First-principles data

## rhombohedral CuSiAsO (space group R3m)
r²SCAN results
density: 4.725 g/cm³
mean distance to the nearest neighbour: 1.938 Å
lattice constant a: 3.611 Å
lattice constant c: 17.05 Å
mean distance from the O site to its 4 nearest neighbours: 2.050 Å

## tetragonal Rb2HI (space group P4/mmm)
r²SCAN results
density: 2.818 g/cm³
mean distance to the nearest neighbour: 3.530 Å
mean distance from I to its 6 nearest neighbours: 3.531 Å
mean distance from H to its 6 nearest neighbours: 3.531 Å

## orthorhombic VSi (space group Pnma)
r²SCAN results
density: 5.061 g/cm³
mean distance to the nearest neighbour: 2.405 Å
lattice constant a: 5.996 Å
lattice constant b: 3.650 Å
lattice constant c: 4.739 Å
mean distance from the V site to its 7 nearest neighbours: 2.497 Å

## AgBC4N4 (space group P-43m), -1% uniaxial strain along [001]
r²SCAN results
density: 1.953 g/cm³
mean distance to the nearest neighbour: 1.303 Å
shortest distance from C to its first shell of neighbours: 1.151 Å
longest distance from C to its first shell of neighbours: 1.151 Å
mean transverse strain: 0.482 %
measured: unstrained AgBC4N4 (cubic, P-43m): density 1.964 g/cm³ (X-ray density)